{"compound": "CsLiUCl5", "space_group": "C2/c", "method": "r²SCAN+U", "sizes of spin moments (with spin-orbit coupling, U) [μB]": 2.61, "net spin moment (with spin-orbit coupling) [μB per formula unit]": 2.90}
{"compound": "Ni4Pt3Zn", "space_group": "C2", "method": "r2SCAN meta-GGA", "sizes of spin moments (with spin-orbit coupling, Ni) [μB]": 0.79, "sizes of spin moments (with spin-orbit coupling, Pt) [μB]": 0.23, "net spin moment (with spin-orbit coupling) [μB per formula unit]": 3.55}
{"compound": "Na3CeSb2S6", "space_group": "C2/m", "method": "r2SCAN meta-GGA", "sizes of spin moments (with spin-orbit coupling, Ce) [μB]": 0.99, "net spin moment (with spin-orbit coupling) [μB per formula unit]": 0.99}
{"compound": "Pd14PtZn", "space_group": "P4/mmm", "method": "r2SCAN meta-GGA", "sizes of spin moments (with spin-orbit coupling, Pd) [μB]": 0.27, "sizes of spin moments (with spin-orbit coupling, Pt) [μB]": 0.33, "net spin moment (with spin-orbit coupling) [μB per formula unit]": 3.97}